Calculated properties

| Crystal | Symmetry | System | Method | Remark | Result |
|---|---|---|---|---|---|
| spinel CdSc₂Se₄ | - | (110) facet, terminated by a half-occupied layer of Sc over Se | r2SCAN+rVV10 | - | surface energy per unit area 0.99 J m-2 |
| Ba₂V₀.₅As₁.₅O₇ | P-1, No. 2 | substitutionally disordered alloy | r2SCAN | - | V/N 16.6 A^3/atom |
| beta-MgMoO₄ | - | (001) facet, terminated by O (out of MgO) over Mo, from the bulk band edges | HSE06 | - | ionisation energy 9.26 eV |
| Y3ZrO6 | R-3 | - | r2SCAN | - | hull distance 88 meV atom⁻¹; crystal binding energy relative to isolated atoms 7.19 eV/atom; density ρ 5.21 g cm⁻³ |
| θ-Al2O3 | C2/m | Ga on Al's site next to Si on Al's site | r2SCAN | - | metastable (+1/0) donor level above the valence band 5.09 eV; metastable (0/−1) acceptor level above the valence band 4.79 eV |
| SrCu₂O₃ (strontium copper oxide) | Cmmm, No. 65 | (111) facet, terminated by O over Cu, from the bulk band edges | r2SCAN | - | ionisation energy 4.64 eV |
| AlN (aluminum nitride) | - | C-H pair (C_N–Hᵢ) | HSE06 | C_N–H_i(+4) may not be converged | M_tot (q = +4) 0 Bohr magnetons |
| Mn3CoAl4 | P4/mmm | neutral Al vacancy, site 2h at 0.5 0.5 0.39, Al-rich | r2SCAN | ends as Co on Al's site beside a vacancy of Co | unrelaxed E_form 3.19 eV; change in total magnetic moment 4.9 Bohr magnetons |
| NaPr₂IrO₆ (sodium praseodymium iridium oxide) | P2₁/c, No. 14 | (010) facet, terminated by O over O, from the bulk band edges | r2SCAN | 4f levels left out | conduction band minimum below the vacuum level 4.31 eV |
| C1 F1 K3 O3 | R-3c, No. 167 | Ho-on-K substitution (Ho_K) | HSE06 | further charges may be stable; 4f levels left out | (+2/0) transition level above the valence band 4.33 eV; (+2/0) transition level below the conduction band 1.54 eV |
| HfSnS₃ (hafnium tin sulfide) | Pnma, No. 62 | Al-on-Hf substitution (Al_Hf), at the chemical potential limit most favorable to the defect | r2SCAN+rVV10 with HSE06 band edges | - | midgap formation energy 0.38 eV |
| B1 Ca3 O3 Sb1 | P6₃/mmc, No. 194 | Si-on-B substitution (Si_B) | r2SCAN with HSE06 band edges | - | (+1/0) donor level above the valence band 0.77 eV; (+1/0) donor level below the conduction band 2.12 eV; (0/−1) acceptor level above the valence band 1.52 eV; (0/−1) acceptor level below the conduction band 1.37 eV |